Simulation summary

crystal	symmetry	method	result
tetragonal Sr<sub>3</sub>AsClBr<sub>2</sub>	P4/mmm, #123	r²SCAN	lattice constant a 6.170 Å; lattice constant c 6.276 Å; density 3.705 g/cm³; mean distance to the nearest neighbour 3.085 Å
trigonal Hf<sub>3</sub>ZrP<sub>4</sub>	P3m1, #156	r²SCAN	volume 18 Å³ per atom